Computed values

DFT (r2SCAN) predicts that hexagonal ThAuSi (P-6m2) has a width of hyperbolic range of 0.00 eV and a mean interband ε2 from 800 to 2500 nm of 19.
DFT (r2SCAN) predicts that orthorhombic Ba2VN3 (Cmce) has a bulk modulus of 80 GPa.
DFT (r2SCAN) gives hexagonal Hf3NiPd2Ga3 (P-6) a volume of 16.4 Å³ per atom.
r2SCAN+rVV10 gives monoclinic BaTeF (C2/m) an electron density of states mass of 4.1 m_e, an effective density of conduction states at 300 K of 2.1e+20 per cm³, a distance to the next conduction band of 2.22 eV, a hole mass of 1.6 m_e, a hole density of states mass of 3.5 m_e and an effective density of valence states at 300 K of 1.6e+20 per cm³.